First-principles data

Crystal	System	Theory	Remark	Preferred charge state [e]
added Mo atom in a-As2Se3	E_F at midgap	DD-PBE0 on r2SCAN geometries	the same calculation in r2SCAN missed its lab check; a learned potential made the glass; no lower charge was tried; the guest binds to a flaw of the glass in some cells	0.00
extra iridium atom in phosphosilicate glass with a 1:8 P-to-Si ratio	E_F at midgap	r2SCAN meta-GGA	not checked against measurements; the glass is a bond-switching model	0.00
added Rh atom in a-Ga2O3	E_F at midgap	r2SCAN+rVV10 on r2SCAN geometries	not checked against measurements; a learned potential made the glass	2
Rh interstitial in hydrogenated amorphous silicon carbonitride (a-SiCN:H, 21 at.% H)	E_F at midgap	r2SCAN meta-GGA	not checked against measurements; the glass is a bond-switching model; no lower charge was tried; the guest binds to a flaw of the glass in some cells	-1